Simulation summary

## SnGe7 [P3m1], bismuth substituting for tin (Bi(Sn)), on 1 of 4 sublattice sites
DFT-PBEsol results
substitutional energy: 0.80 eV

## zinc-blende cadmium(II) selenide [F-43m], zinc substituting for cadmium (Zn(Cd)), on 1 of 16 sublattice sites
DFT-PBEsol results
substitutional energy: -0.14 eV

## Ge3Si3N8 [Cc], vanadium substituting for germanium (site 2 of 3), on 1 of 6 sublattice sites
MACE-MPA-0+D3(BJ) (machine-learned potential) results
substitutional energy: -0.21 eV

## tetragonal diplatinum silicide, zinc substituting for silicon (Zn(Si)), on 1 of 8 sublattice sites
PET-MAD-S 1.6 (machine-learned potential) results
remark: doubtful
substitutional energy: 0.64 eV

## GaAl2N3 [Pm], Ti substituting for Ga (site 1 of 2), 1 in 4
DFT-PBE results
substitutional energy: -0.36 eV

## PtSn2S4Se2 [P3m1], bismuth substituting for selenium (Bi(Se)) (next to 3 Pt), on 1 of 8 sublattice sites
SevenNet-l3i5 (machine-learned potential) results
remark: doubtful: it includes the strain energy of another functional's geometry
substitutional energy: 0.43 eV

## HfTiSi4 [P2/c], Nb substituting for Ti, 1 in 4
DFT-PBE results
substitutional energy: -0.13 eV

## trigonal Te [P3221], Sb substituting for Te, 1 in 27
PBE+D3 results
remark: doubtful
substitutional energy: -0.07 eV

## AlGaInAs3 [Pm], zinc substituting for aluminum (Zn(Al)) (site 1 of 2), on 1 of 4 sublattice sites
DFT (LDA) results
remark: doubtful: it includes the strain energy of another functional's geometry
substitutional energy: 1.08 eV

## AlGaIn2As2P2 [P1], lead substituting for indium (Pb(In)) (site 1 of 4), on 1 of 8 sublattice sites
PBE+D3(BJ) results
remark: doubtful: it includes the strain energy of another functional's geometry
substitutional energy: 1.44 eV

## Ga2Y [P6/mmm], cadmium substituting for gallium (Cd(Ga)), on 1 of 16 sublattice sites
DFT-PBEsol results
remark: doubtful
substitutional energy: 0.65 eV

## lanthanum orthotantalate [Cmc21], nitrogen substituting for oxygen (N(O)) (site 3 of 4), on 1 of 16 sublattice sites
MACE-MPA-0 (machine-learned potential) results
substitutional energy: 4.55 eV

## NiAl [R-3m], Cu substituting for Ni, under +1.6% of biaxial strain in the (0001) plane ({111} on the underlying cubic axes), 1 in 16
DFT-PBE results
substitutional energy: 0.56 eV

## Sr2HfTiO6 [I4/m], Bi substituting for Ti, 1 in 4
DFT-PBEsol results
remark: doubtful
substitutional energy: 7.97 eV

## TaWTiC3 [I4mm], vanadium substituting for tantalum, on 1 of 5 sublattice sites
PBE+rVV10L results
remark: doubtful: it includes the strain energy of another functional's geometry
substitutional energy: 0.39 eV

## MgSnO2 [Pm], Ga substituting for Mg (site 2 of 3), 1 in 6
r2SCAN+rVV10 results
remark: doubtful: it includes the strain energy of another functional's geometry
substitutional energy: 3.46 eV